Simulation summary

r²SCAN+rVV10 shifted to the HSE06 gap gives PdTe2O5 (C2/c, No. 15) a refractive index n for 589 nm light polarised at 3° to the c axis of 2.34, a n (E ∥ b, λ = 589 nm) of 2.36 and a principal refractive index at 589 nm (axis close to the bc-plane normal) of 2.36. HSE06 predicts that Zn3PmP3 (P6_3/mmc, No. 194) (remark: 4f levels left out) has a computed minimum direct band gap of 1.74 eV. r2SCAN gives YMg5Ag6 (P2/m) an ωp of 4.99 eV, a r.m.s. Fermi speed of 7.19 ×10⁵ m/s, a bulk resistivity × electron mean free path of 15.4 ×10⁻¹⁶ Ω m², a lowest plasma frequency ωp of 4.09 eV, a maximum plasma energy ħω_p of 5.47 eV and a ρλ product along the best axis of 13.6 ×10⁻¹⁶ Ω m². HSE06 predicts that AgTaO3 (R-3c) has a computed electronic band gap of 3.4 eV. r2SCAN gives GaAu4Mg2 (C2/m, No. 12) a reflectivity for light of wavelength 450 nm of 72 %, a reflectivity for light of wavelength 550 nm of 73 %, a reflectivity for light of wavelength 633 nm of 70 % and a reflectivity for light of wavelength 650 nm of 70 %. r²SCAN+rVV10 shifted to the HSE06 gap predicts that ZrFr2S3 (Cmcm, No. 63) has a refractive index in the long-wavelength limit of 2.13, a clamped-ion dielectric permittivity ε(∞) of 4.54, a refractive index at 589 nm of 2.26, a double refraction at long wavelengths of 0.109, a birefringence at 589 nm of 0.204 and a Vd of 8.7. r2SCAN gives ordered CuTe0.5S0.5 (R3m, No. 160) an occupation n_3d per Cu atom of 9.6, an occupied Cu 3d band centre relative to EF of -2.73 eV, an occupation n_5s per Te atom of 1.9, an occupied Te 5s band centre relative to EF of -11.49 eV, an occupation n_5p per Te atom of 4.4 and an occupied Te 5p band centre relative to EF of -3.02 eV. r²SCAN+U predicts that TiMnTeO6 (P-31c, No. 163) has a main component Vzz of the EFG tensor at Mn of 0.022 ×10²¹ V/m², an asymmetry parameter of the electric field gradient at Mn of 0.00, a Mn NQCC (absolute value) of 0.177 MHz, a Mn NQR frequency ν_NQR (highest line) of 0.053 MHz, a main component Vzz of the EFG tensor at Ti of 2.87 ×10²¹ V/m² and an asymmetry parameter of the electric field gradient at Ti of 0.00. r2SCAN gives AuIr3LaB (P6/mmm, No. 191) a DOS at the Fermi level (SOC included) of 0.73 per eV per atom. r2SCAN gives ordered Hf0.5Zr0.5Al (Amm2, No. 38) an interband imaginary permittivity ε″ at 0.5 eV of 25, an interband imaginary permittivity ε″ at 0.75 eV of 25, an interband imaginary permittivity ε″ at 1 eV of 22, an interband imaginary permittivity ε″ at 1.25 eV of 18, an interband imaginary permittivity ε″ at 1.5 eV of 17 and an interband imaginary permittivity ε″ at 2 eV of 16. r²SCAN+rVV10 predicts that NaInI4 (P21/c) has an occupation n_5s per In atom of 1.0, a centre of gravity of the occupied In 5s states with respect to the top of the valence band of -5.62 eV, an occupation n_5p per In atom of 1.6, an occupation n_5p per I atom of 5.3 and a centre of gravity of the occupied I 5p states with respect to the top of the valence band of -1.28 eV. r²SCAN + SOC predicts that C11H12O5 (Cc, No. 9) has a valence-band spin splitting of 0.00 meV and a conduction-electron spin splitting of 0.00 meV. r2SCAN gives MgTi2Mo (P4/mmm) an interband imaginary permittivity ε″ at 3 eV of 23 and an interband imaginary permittivity ε″ at 5 eV of 7.9. r2SCAN gives Ga3Rh4Ni (Pmmm, No. 47) a ⟨q_Bader⟩(Ni) of 0.28 e, a ⟨q_Bader⟩(Rh) of -0.58 e and a ⟨q_Bader⟩(Ga) of 0.68 e. r²SCAN+rVV10 shifted to the HSE06 gap gives C12H16CdN2O10 (P-1, No. 2) an optical absorption edge at 1 μm⁻¹ (direct transitions only) of 4.13 eV, a computed absorption edge offset above Eg of 0.14 eV, an optical absorption edge at 10 μm⁻¹ (direct transitions only) of 4.44 eV, a 589 nm absorption coefficient due to k-conserving transitions of 0.00 per μm and a theoretical maximum power conversion efficiency of a 0.5 μm thick solar cell from direct absorption of 0.0 %. r2SCAN gives double perovskite OsPr2LiO6 a bulk modulus divided by modulus of rigidity of 2.00, a vl of 5.00 km s⁻¹, a shear sound velocity of 2.74 km s⁻¹, a mean acoustic wave velocity of 3.06 km s⁻¹, a Debye characteristic temperature of 394 K and a κ_min of 1.1 W/(m·K). r2SCAN predicts that Al2Ga4Zn5 (C2/m, No. 12) has a mean Zn Bader volume of 15.5 Å^3, a mean Ga Bader volume of 19.0 Å^3 and a mean Al Bader volume of 13.2 Å^3. r2SCAN gives CdPbOS (P6_3mc, No. 186) a dNN(Cd–O) of 2.16 angstrom, a dNN(Pb–O) of 2.44 angstrom and a dNN(Cd–S) of 2.53 angstrom. r²SCAN+U+rVV10 predicts that C6H18Mn2O16 (P-1, No. 2) has an occupation n_2p per O atom of 4.9 and a centre of gravity of the occupied O 2p states with respect to the top of the valence band of -4.64 eV. r2SCAN gives BiAuNb (I4/mmm, No. 139) an E_form of -0.1 eV atom⁻¹. r2SCAN predicts that recoil-free γ-ray resonance absorption by neptunium-237 in NpPaLi2O6 (R-3, No. 148) has a Np isomer shift relative to NpAl2 of -38 mm/s. r2SCAN predicts that Nb4Bi5NaO18 (Cm, No. 8) has a mean Na Bader volume of 8.0 Å^3, a mean Bi Bader volume of 18.5 Å^3, a mean Nb Bader volume of 9.2 Å^3 and a mean O Bader volume of 13.5 Å^3. r2SCAN gives Au3AgSi (Amm2, No. 38) an ωp of 4.37 eV, a r.m.s. Fermi speed of 6.87 ×10⁵ m/s, a bulk resistivity × electron mean free path of 18.9 ×10⁻¹⁶ Ω m², a lowest plasma frequency ωp of 3.53 eV, a maximum plasma energy ħω_p of 5.54 eV and a ρλ product along the best axis of 11.7 ×10⁻¹⁶ Ω m². r2SCAN predicts that Zn3OF4 (Cc, No. 9) has a second-order elastic constant C44 of 30.1 GPa, a second-order elastic constant C55 of 28.3 GPa, a second-order elastic constant C66 of 29.0 GPa, a second-order elastic constant C15 of 17.2 GPa, a second-order elastic constant C25 of 17.0 GPa and a second-order elastic constant C35 of 8.1 GPa. r²SCAN+rVV10 gives C14H12N4O4 (P-1, No. 2) a hull distance of 306 meV/atom, a cohesive energy of 5.07 eV atom⁻¹ and a density of 1.53 g/cm3. r2SCAN gives ordered Hf3In0.75Al0.25 (P4/mmm, No. 123) an interband imaginary permittivity ε″ at 3 eV of 14 and an interband imaginary permittivity ε″ at 5 eV of 7.4. r2SCAN predicts that V5Cr4Al (P4/mmm) has a magnetic moment per atom of 0.0 μ_B/atom. HSE06 gives MnCu2Cs2Cl6 (C2/m, No. 12) a computed electronic band gap of 3.3 eV. r2SCAN predicts that Zn2Rh2Mg (C2/m, No. 12) has an energy width ΔE of the hyperbolic window of 0.00 eV and a mean interband ε″ (800–2500 nm) of 40. r2SCAN predicts that IrSi3P3 (P2_1, No. 4) has an energy separation between the two highest valence bands of 0.00 eV. HSE06 gives Bi2PmTl3S6 (C2/m, No. 12) (remark: 4f levels left out) a computed electronic band gap of 1.6 eV. HSE06 + SOC predicts that Si7C (P-43m, No. 215) has an electron effective mass of 0.23 m0.